Calculated properties

Crystal	Space group	System	Theory	Remark	Formation energy [eV]
tetragonal strontium scandium arsenide (SrScAs)	P4/nmm	point defect V_As^{0}, 48-atom supercell, referenced to the pure elements	PBEsol	-	3.9
triclinic Ga7N2P3As2	P1	point defect N_i^{0}, 28-atom supercell, referenced to the pure elements	MS-PBEl	doubtful: it includes the strain energy of another functional's geometry	2.2
tetragonal Zr2Ir2CoNiAl2	P-4m2	point defect V_Zr^{0}, 32-atom supercell, referenced to the pure elements	r2SCAN	doubtful	3.4
MgAu14Al	P4/mmm	neutral Mg-on-Au antisite (site 4 of 5), 32-atom cell, from the pure elements	MACE-MPA-0 (machine-learned potential)	-	-0.9
monoclinic NaScAs2O7	C2	point defect V_O^{0} (site 2 of 4), 33-atom supercell, referenced to the pure elements	r2SCAN+D3(BJ)	-	2.6
In4AlP4Sb	Imm2	neutral Al interstitial, 30-atom cell, from the pure elements	PBEsol	-	2.3
ScRh6As4	P-6m2	neutral As vacancy (6-fold site), 33-atom cell, from the pure elements	PET-OMAD-S (machine-learned potential)	-	2.6
triclinic Pb3Cd3S5Se	P1	point defect V_Cd^{0} (site 2 of 3), 24-atom supercell, referenced to the pure elements	HSE06	doubtful: it includes the strain energy of another functional's geometry	2.5
HfPtNi4	F-43m	neutral Hf-on-Ni antisite, 24-atom cell, from the pure elements	LDA	doubtful: it includes the strain energy of another functional's geometry	-0.4
monoclinic Sn2SiGeO8	C2	point defect Ge_Sn^{0}, 24-atom supercell, referenced to the pure elements	MACE-MPA-0 (machine-learned potential)	-	-0.9
trigonal intermetallic Ru3RhPt2	P3m1	point defect V_Pt^{0} (next to 9 Pt and 3 Ru), 54-atom supercell, referenced to the pure elements	r2SCAN+D3(BJ)	-	1.1
orthorhombic lanthanum tantalum oxide (LaTa3O9)	Pnma	point defect V_O^{0} (site 4 of 6), 52-atom supercell, referenced to the pure elements	HSE06	doubtful: it includes the strain energy of another functional's geometry	5.5